At the DFT-PBE level, ScSi2NbO8 [I-4m2] (+1.2% biaxial strain in the (001) plane) (remark: doubtful) shows a hole mass (harmonic mean over directions) of 2.285 m_e.